Formula	Symmetry	System	Theory	Remark	Result
Hf2InN	P63/mmc	-	vdW-DF2	-	DOS within ~0.4 eV of E$_{F}$ 0.358 states/eV per atom
NbIrB$_{3}$	Cmcm, No. 63	-	PET-MAD-S 1.6 (machine-learned potential)	-	V/N 9.5 Å³ per atom
NdPtIn	P$\bar{6}$2m, No. 189	-	PBEsol	-	magnetization M 1.15 μB per atom
(100)-oriented HfTiN$_{2}$ surface	C2/m, No. 12	slab thickness = 13.9 Å	LDA	-	work function φ 3.23 eV
CsIO$_{3}$	Pmn2$_{1}$, No. 31	-	SOGGA	-	bulk modulus B 24 GPa
Mg2SSe	Pmmn	(010) surface, 5.3 Å film	SevenNet-0 (machine-learned potential)	-	surface energy γ 0.23 J m-2
W2RuSe4	P-1	-	PBEsol	-	calculated maximum gap around the Fermi energy 0.384 eV; calculated ε(lowest unoccupied) − ε(highest occupied) 0.384 eV
LaRhGa$_{4}$Si$_{2}$	P4/mmm, No. 123	-	r²SCAN	-	lattice parameter a 4.339 Å; unit cell dimension c 7.769 Å; calculated density 6.548 g/cm^3; mean NN distance 2.569 Å; mean interatomic distance between silicon and its 5 nearest neighbouring atoms 2.532 Å
HfSi2C3	Imm2	(100) surface, 8.0 Å film	HSE06	-	calculated minimum vertical band gap 1.611 eV
MgLa$_{2}$Rh$_{4}$Si$_{3}$	P$\bar{4}$m2, No. 115	neutral Si vacancy (5-fold site), 30 atoms per supercell	vdW-DF	-	DOS within ~0.4 eV of E$_{F}$ 0.556 states/eV per atom
Ag$_{3}$PSe$_{4}$	Pmn2$_{1}$, No. 31	substitutional Ge on the P site, 1 of 4 replaced	r²SCAN	-	calculated maximum gap around the Fermi energy 0.877 eV; calculated ε(lowest unoccupied) − ε(highest occupied) 0.000 eV
Li$_{2}$BaSiSSe$_{3}$	Cm, No. 8	substitutional Br on the Se site (site 1 of 2), 1 of 12 replaced	AM05	doubtful: it includes the strain energy of another functional's geometry	substitutional energy 1.12 eV
Ti$_{2}$MoCu	Fm$\bar{3}$m, No. 225	neutral Cu vacancy, 32 atoms per supercell	r²SCAN	-	mean radial displacement of the defect's first coordination shell (positive outward) -0.056 Å; displacement d$_{max}$ of the most displaced host atom 0.056 Å
(101)-oriented SrRuGa surface	P4/nmm, No. 129	slab thickness = 7.5 Å	HSE06	-	calculated energy gap 0.00 eV
(100)-oriented PdZrSb$_{2}$ surface	P4/nmm, No. 129	slab thickness = 4.2 Å	PBEsol	-	surface energy γ 0.87 J m-2
CrSeI	P2$_{1}$/m, No. 11	-	LDA (VWN)	-	highest spin magnetic moment among all atomic sites 2.862 Bohr magnetons
(110)-oriented Tl$_{4}$InBr$_{5}$ surface	I4/m, No. 87	slab thickness = 22.0 Å	HISS+SOC	-	ionization potential 5.65 eV
Ti$_{6}$N	C2/m, No. 12	substitutional W on the Ti site, 1 of 24 replaced	PBEsol	-	DOS within ~0.4 eV of E$_{F}$ 0.956 states/eV per atom
Zr5AlSb3	P63/mcm	Hg substituting for Al, 1 in 4	r²SCAN	-	substitutional energy 0.49 eV
Ti$_{3}$Sn	Pm$\bar{3}$m, No. 221	substitutional Cu on the Sn site, 1 of 8 replaced	r²SCAN	-	lattice parameter a 4.129 Å; ⟨d$_{NN}$⟩ (dopant site, 12-fold coordination) 2.863 Å; per-atom volume change ΔV/V$_{0}$ -1.846 %
SrCa$_{2}$YPd	P2/m, No. 10	-	r2SCAN+SOC	-	DOS within ~0.4 eV of E$_{F}$ 0.842 states/eV per atom
Ca$_{2}$CdO$_{3}$	Immm, No. 71	-	HSE06	-	calculated energy gap 3.58 eV
CoNi4Si10	I4/m	-	r²SCAN	-	DOS within ~0.4 eV of E$_{F}$ 0.195 states/eV per atom
SrCaRh$_{2}$Ge$_{2}$	P4mm, No. 99	substitutional Ta on the Ca site, 1 of 4 replaced	optB86b-vdW	doubtful: it includes the strain energy of another functional's geometry	substitutional energy 2.10 eV
Pd$_{2}$Au$_{3}$Sn$_{2}$	C2/m, No. 12	-	v2-sregTM	-	DOS within ~0.2 eV of E$_{F}$ 0.280 states/eV per atom
Ti$_{3}$Co$_{2}$Si$_{3}$	Cmcm, No. 63	-	MACE-MPA-0 (machine-learned potential)	-	V/N 13.6 Å³ per atom
(110)-oriented Nb$_{5}$W$_{3}$ surface	P4/mmm, No. 123	slab thickness = 4.5 Å	r2SCAN+SOC	-	DOS within ~0.2 eV of E$_{F}$ 1.346 states/eV per atom
delafossite ScCuO2	R-3m	As substituting for O, 12.5% As	r²SCAN	-	total spin magnetic moment of the cell 1 Bohr magnetons; highest spin magnetic moment among all atomic sites 0.211 Bohr magnetons
Hf3Pd5	P4/mmm	(110) surface, 9.6 Å film	r2SCAN+D3(BJ)-ATM	-	work function φ 4.21 eV
Ti$_{3}$FeAl$_{3}$Si$_{2}$	P31m, No. 157	substitutional Ni on the Si site, 1 of 6 replaced	LAK	-	DOS within ~0.4 eV of E$_{F}$ 0.553 states/eV per atom
LaCu$_{4}$Ga$_{6}$	P$\bar{6}$m2, No. 187	substitutional Pb on the Ga site (12-fold site), 1 of 18 replaced	r²SCAN	-	lattice parameter a 7.137 Å; unit cell dimension c 4.093 Å; ⟨d$_{NN}$⟩ (dopant site, 12-fold coordination) 2.977 Å; per-atom volume change ΔV/V$_{0}$ 2.632 %
Pd$_{7}$SiAl$_{8}$	Cmmm, No. 65	middle dopant pair	r2SCAN+SOC	-	DOS within ~0.4 eV of E$_{F}$ 0.252 states/eV per atom